LaNi₄In [#65] by r2SCAN -> unscreened Drude plasma energy 3.49 eV, lowest of the three principal unscreened plasma energies 3.36 eV, position of the lowest plasmon resonance 12.87 eV, −ε1/ε2 at 633 nm 0.43, fraction of incident sunlight absorbed by an opaque specimen 36 %, luminous transmittance T_lum for a 10 nm thin film 26 %
FeCo₄ [#166] by r2SCAN -> unscreened Drude plasma energy 7.49 eV, position of the lowest plasmon resonance 15.51 eV, −ε1/ε2 at 633 nm 0.15, fraction of incident sunlight absorbed by an opaque specimen 31 %, luminous transmittance T_lum for a 10 nm thin film 28 %, width of the hyperbolic region 0.00 eV
MgHfAuIn [#99] by r2SCAN -> unscreened Drude plasma energy 4.75 eV, lowest of the three principal unscreened plasma energies 4.61 eV, position of the lowest plasmon resonance 11.83 eV, −ε1/ε2 at 633 nm 0.14, fraction of incident sunlight absorbed by an opaque specimen 39 %, luminous transmittance T_lum for a 10 nm thin film 19 %
Sc₂MgAu [#123] by r2SCAN -> unscreened Drude plasma energy 3.03 eV, lowest of the three principal unscreened plasma energies 1.93 eV, position of the lowest plasmon resonance 12.10 eV, −ε1/ε2 at 633 nm 0.20, fraction of incident sunlight absorbed by an opaque specimen 43 %, luminous transmittance T_lum for a 10 nm thin film 33 %
CsTl₂ZrBr₈ [#10] by r2SCAN+rVV10 -> unscreened Drude plasma energy 2.01 eV, lowest of the three principal unscreened plasma energies 0.01 eV, position of the lowest plasmon resonance 1.62 eV, interband absorption edge 2.95 eV, spectral width of the transmission window above the plasmon 1.34 eV, fraction of incident sunlight absorbed by an opaque specimen 77 %
Ca₅AgSn₄ [#123] by r2SCAN -> unscreened Drude plasma energy 5.40 eV, lowest of the three principal unscreened plasma energies 1.90 eV, position of the lowest plasmon resonance 11.77 eV, −ε1/ε2 at 633 nm 0.90, fraction of incident sunlight absorbed by an opaque specimen 34 %, luminous transmittance T_lum for a 10 nm thin film 45 %
V₈C₃N₂ [#12] by r2SCAN -> unscreened Drude plasma energy 3.11 eV, lowest of the three principal unscreened plasma energies 2.65 eV, position of the lowest plasmon resonance 14.13 eV, fraction of incident sunlight absorbed by an opaque specimen 41 %, luminous transmittance T_lum for a 10 nm thin film 17 %, width of the hyperbolic region 0.00 eV
LaPd₄In₃ [#166] by r2SCAN -> unscreened Drude plasma energy 5.39 eV, lowest of the three principal unscreened plasma energies 3.92 eV, position of the lowest plasmon resonance 11.55 eV, −ε1/ε2 at 633 nm 1.2, fraction of incident sunlight absorbed by an opaque specimen 32 %, luminous transmittance T_lum for a 10 nm thin film 49 %
Ca₂CuIn₈ [#123] by r2SCAN -> unscreened Drude plasma energy 5.98 eV, lowest of the three principal unscreened plasma energies 5.15 eV, position of the lowest plasmon resonance 11.54 eV, −ε1/ε2 at 633 nm 1.3, fraction of incident sunlight absorbed by an opaque specimen 21 %, luminous transmittance T_lum for a 10 nm thin film 20 %
Zr₂CuAl₄ [#63] by r2SCAN -> unscreened Drude plasma energy 2.70 eV, lowest of the three principal unscreened plasma energies 2.59 eV, position of the lowest plasmon resonance 16.08 eV, fraction of incident sunlight absorbed by an opaque specimen 46 %, luminous transmittance T_lum for a 10 nm thin film 21 %, width of the hyperbolic region 0.00 eV
Mn₄Ni₂GeSi [#115] by r2SCAN -> unscreened Drude plasma energy 2.90 eV, lowest of the three principal unscreened plasma energies 2.75 eV, position of the lowest plasmon resonance 17.89 eV, fraction of incident sunlight absorbed by an opaque specimen 46 %, luminous transmittance T_lum for a 10 nm thin film 23 %, width of the hyperbolic region 0.00 eV
CaMgIn₂ [#225] by r2SCAN -> unscreened Drude plasma energy 5.24 eV, position of the lowest plasmon resonance 11.27 eV, −ε1/ε2 at 633 nm 2.0, fraction of incident sunlight absorbed by an opaque specimen 22 %, luminous transmittance T_lum for a 10 nm thin film 42 %, mean imaginary part of the interband dielectric function from 800 to 2500 nm 43
CaLaPd [#14] by r2SCAN -> unscreened Drude plasma energy 2.45 eV, lowest of the three principal unscreened plasma energies 2.27 eV, position of the lowest plasmon resonance 9.89 eV, −ε1/ε2 at 633 nm 0.45, fraction of incident sunlight absorbed by an opaque specimen 44 %, luminous transmittance T_lum for a 10 nm thin film 39 %
Hf₂MnAg [#123] by r2SCAN -> unscreened Drude plasma energy 3.97 eV, lowest of the three principal unscreened plasma energies 3.91 eV, position of the lowest plasmon resonance 13.18 eV, fraction of incident sunlight absorbed by an opaque specimen 46 %, luminous transmittance T_lum for a 10 nm thin film 23 %, width of the hyperbolic region 0.00 eV
Ti₂MoZn [#123] by r2SCAN -> unscreened Drude plasma energy 4.56 eV, lowest of the three principal unscreened plasma energies 4.03 eV, position of the lowest plasmon resonance 13.19 eV, fraction of incident sunlight absorbed by an opaque specimen 43 %, luminous transmittance T_lum for a 10 nm thin film 19 %, width of the hyperbolic region 0.00 eV
BaIrSi [#64] by r2SCAN -> unscreened Drude plasma energy 2.73 eV, lowest of the three principal unscreened plasma energies 0.98 eV, position of the lowest plasmon resonance 11.26 eV, fraction of incident sunlight absorbed by an opaque specimen 56 %, luminous transmittance T_lum for a 10 nm thin film 48 %, width of the hyperbolic region 0.00 eV
CeRh3B2 [P6/mmm] by r2SCAN -> unscreened Drude plasma energy 4.32 eV, lowest of the three principal unscreened plasma energies 2.70 eV, position of the lowest plasmon resonance 13.09 eV, −ε1/ε2 at 633 nm 0.06, fraction of incident sunlight absorbed by an opaque specimen 43 %, luminous transmittance T_lum for a 10 nm thin film 26 %
Ti2Pd3Cu [P4mm] by r2SCAN -> unscreened Drude plasma energy 3.79 eV, lowest of the three principal unscreened plasma energies 2.70 eV, position of the lowest plasmon resonance 10.94 eV, fraction of incident sunlight absorbed by an opaque specimen 49 %, luminous transmittance T_lum for a 10 nm thin film 22 %, width of the hyperbolic region 0.00 eV
Hf₃ZnIn₂ [#123] by r2SCAN -> unscreened Drude plasma energy 4.00 eV, lowest of the three principal unscreened plasma energies 2.20 eV, position of the lowest plasmon resonance 14.06 eV, fraction of incident sunlight absorbed by an opaque specimen 45 %, luminous transmittance T_lum for a 10 nm thin film 29 %, width of the hyperbolic region 0.00 eV
Pd2RhSe4 [P-1] by r2SCAN -> unscreened Drude plasma energy 2.96 eV, lowest of the three principal unscreened plasma energies 2.69 eV, position of the lowest plasmon resonance 20.25 eV, −ε1/ε2 at 633 nm 0.01, fraction of incident sunlight absorbed by an opaque specimen 44 %, luminous transmittance T_lum for a 10 nm thin film 24 %
La₃Mg₂In₄ [#12] by r2SCAN -> unscreened Drude plasma energy 2.39 eV, lowest of the three principal unscreened plasma energies 1.73 eV, position of the lowest plasmon resonance 11.64 eV, fraction of incident sunlight absorbed by an opaque specimen 46 %, luminous transmittance T_lum for a 10 nm thin film 25 %, width of the hyperbolic region 0.00 eV
CaLaNi₆Pt₂B₂ [#191] by r2SCAN -> unscreened Drude plasma energy 3.66 eV, lowest of the three principal unscreened plasma energies 3.12 eV, position of the lowest plasmon resonance 19.98 eV, fraction of incident sunlight absorbed by an opaque specimen 43 %, luminous transmittance T_lum for a 10 nm thin film 24 %, width of the hyperbolic region 0.00 eV
ScMg₅Rh₆ [#65] by r2SCAN -> unscreened Drude plasma energy 6.03 eV, lowest of the three principal unscreened plasma energies 5.79 eV, position of the lowest plasmon resonance 15.13 eV, −ε1/ε2 at 633 nm 0.26, fraction of incident sunlight absorbed by an opaque specimen 34 %, luminous transmittance T_lum for a 10 nm thin film 32 %
Ni₅GaAl₂ [#65] by r2SCAN -> unscreened Drude plasma energy 3.98 eV, lowest of the three principal unscreened plasma energies 3.61 eV, position of the lowest plasmon resonance 18.63 eV, −ε1/ε2 at 633 nm 0.54, fraction of incident sunlight absorbed by an opaque specimen 39 %, luminous transmittance T_lum for a 10 nm thin film 29 %